{"compound": "KAg3O2", "space_group": "P-3m1", "method": "PBE", "direction-averaged hole mass mh (harmonic mean) [m0]": 0.757}
{"compound": "In3GaH12", "space_group": "R-3m", "method": "r2SCAN", "direction-averaged hole mass mh (harmonic mean) [m0]": 0.390, "G_VRH [GPa]": 24.14, "Young's modulus (Voigt–Reuss–Hill average) [GPa]": 57.08, "elastic stiffness coefficient c11 [GPa]": 64.64, "elastic stiffness coefficient c12 [GPa]": 14.25}
{"compound": "Y3CCl5", "space_group": "P-62m", "method": "AM05", "remark": "doubtful", "direction-averaged hole mass mh (harmonic mean) [m0]": 0.538}
{"compound": "LiAsNF", "space_group": "R3m", "method": "PW91", "direction-averaged hole mass mh (harmonic mean) [m0]": 1.505}
{"compound": "Ga5AlN6", "space_group": "R3", "method": "PBE", "direction-averaged hole mass mh (harmonic mean) [m0]": 0.446}
{"compound": "AgNbS3", "space_group": "R3", "system": "R3 order with 50% unlike pairs", "method": "r2SCAN", "direction-averaged hole mass mh (harmonic mean) [m0]": 1.053, "E − E(R3c ordering) [meV per atom]": -43.42}
{"compound": "KScSTe", "space_group": "Pmm2", "method": "revPBE", "remark": "doubtful", "direction-averaged hole mass mh (harmonic mean) [m0]": 0.761}
{"compound": "GaSc5N6", "space_group": "P-6m2", "system": "+3% uniaxial strain along [0001]", "method": "PBEsol", "direction-averaged hole mass mh (harmonic mean) [m0]": 0.279, "E(ε) − E(0) [meV per atom]": 9.076, "uniaxial normal stress (compression negative) [GPa]": 7.302}
{"compound": "WMoS4", "space_group": "P-6m2", "system": "+5.4% shear strain between [1-100] and [0001]", "method": "r2SCAN", "direction-averaged hole mass mh (harmonic mean) [m0]": 0.646}
{"compound": "CsKHCl", "space_group": "P4mm", "method": "optB88-vdW", "direction-averaged hole mass mh (harmonic mean) [m0]": 1.303, "elastic stiffness coefficient c11 [GPa]": 22.43, "elastic stiffness coefficient c12 [GPa]": 12.89, "elastic stiffness coefficient c13 [GPa]": 6.56, "elastic stiffness coefficient c33 [GPa]": 29.58}
{"compound": "CdZn3O4", "space_group": "P-4m2", "method": "r2SCAN", "direction-averaged hole mass mh (harmonic mean) [m0]": 0.377}
{"compound": "YGaN2", "space_group": "I4_1/amd", "method": "PBE", "direction-averaged hole mass mh (harmonic mean) [m0]": 0.532}
{"compound": "GaAlAs2", "space_group": "P3m1", "system": "+0.75% biaxial strain in the (0001) plane", "method": "PBEsol", "direction-averaged hole mass mh (harmonic mean) [m0]": 0.159, "E(ε) − E(0) [meV per atom]": 1.262, "average in-plane normal stress (+ tensile, − compressive) [GPa]": 1.182}
{"compound": "Sc2In2AlN5", "space_group": "R3m", "system": "-2.25% uniaxial strain along [0001]", "method": "LAK", "direction-averaged hole mass mh (harmonic mean) [m0]": 0.682}
{"compound": "Sc3In3GaN7", "space_group": "R3m", "system": "+2.25% biaxial strain in the (0001) plane, other dimensions held", "method": "PBEsol", "direction-averaged hole mass mh (harmonic mean) [m0]": 0.475, "average in-plane normal stress (+ tensile, − compressive) [GPa]": 10.06}
{"compound": "Hf4CoIr3Sb4", "space_group": "P-43m", "system": "-1.5% uniaxial strain along [111]", "method": "PBEsol", "direction-averaged hole mass mh (harmonic mean) [m0]": 0.341, "E(ε) − E(0) [meV per atom]": 3.015, "uniaxial normal stress (compression negative) [GPa]": -3.217}